Calculated properties

Calculations on a neutral tin antisite on the tantalum site in TaSnS<sub>2</sub>Se<sub>2</sub> (P-3m1) (24-atom supercell) with DFT (LDA) yield a density of states within about 0.4 eV of the Fermi energy of 0.262 states/eV per atom.

Calculations on a neutral lanthanum vacancy (next to 4 Ge and 2 I) in La<sub>6</sub>Ge<sub>3</sub>I<sub>5</sub> (P-1) (28-atom supercell) with DFT-r2SCAN yield a density of states within about 0.4 eV of the Fermi energy of 0.358 states/eV per atom.

With r²SCAN+rVV10, we obtain for Sc<sub>3</sub>Si<sub>2</sub> (P4/mbm) a density of states within about 0.4 eV of the Fermi energy of 0.816 states/eV per atom.

Calculations on a neutral hafnium antisite on the gallium site in Hf<sub>6</sub>RuGa<sub>2</sub> (P-62m) (27-atom supercell) with DFT-PBEsol yield a density of states within about 0.4 eV of the Fermi energy of 0.929 states/eV per atom.

With DFT-HSE06, we obtain for a neutral nickel antisite on the silicon site in HfNi<sub>4</sub>Si<sub>2</sub> (P4<sub>2</sub>/mnm) (28-atom supercell) a density of states within about 0.4 eV of the Fermi energy of 0.503 states/eV per atom.

With SCAN+rVV10, we obtain for a neutral gallium vacancy (next to 4 Al and 8 Ga) in Ga<sub>6</sub>AlSn (P4/mmm) (32-atom supercell) (remark: doubtful) a density of states within about 0.4 eV of the Fermi energy of 0.449 states/eV per atom.

Calculations on germanium substituting for silicon in Pd<sub>13</sub>Si<sub>2</sub> (P-1) (on 1 of 4 sublattice sites) with r²SCAN+SOC yield a density of states within about 0.4 eV of the Fermi energy of 0.786 states/eV per atom.

Calculations on ordered Si<sub>0.5</sub>Sn<sub>0.375</sub>Ge<sub>0.125</sub> (P-43m) with DFT-PBEsol yield a density of states within about 0.4 eV of the Fermi energy of 0.047 states/eV per atom, a VRH shear modulus G of 40.73 GPa, a Young's modulus (Voigt–Reuss–Hill average) of 101.1 GPa, a C<sub>11</sub> of 104.8 GPa, a C<sub>12</sub> of 45.43 GPa and a C<sub>44</sub> of 50.37 GPa.